r2SCAN run on Co2Ir (#164), +1.2% [0001] uniaxial strain (remark: not the ground state) finished: density of states within about 0.2 eV of the Fermi level = 1.009 states/eV per atom, mean Fermi velocity = 3.686 10⁵ m/s, spin polarisation near the Fermi level = -58.17 %, largest spin moment on one atom = 2.035 μB
PBEsol run on CaCu5-type LaNi5 (P6/mmm), +1% biaxial strain in the (0001) plane finished: strain normal to the (0001) plane = -0.749 %
PET-OMAD-S (machine-learned potential) run on ordered Sn0.2Si0.8C (#160) finished: energy of formation = 0.05 eV/atom
PW91 run on ordered Ga0.8Al0.2As (#8), +2% axial strain along [010] at fixed cross-section (remark: doubtful: the gap is so narrow that the bands may be inverted) finished: hole mass (harmonic mean over directions) = 0.086 m_e